Simulation summary

| Formula | Case | Theory | Remark | ΔE_seg, most stable site, referenced to the like site in bulk CoSi2 (negative for binding) [eV] |
|---|---|---|---|---|
| Co substituting for Si at the Σ5 (310)[001] symmetric tilt grain boundary in fluorite CoSi2 | solute concentration per unit boundary area: 1.12 nm⁻² | RPBE | not checked against measurements; a lower structure may exist | -1.23 |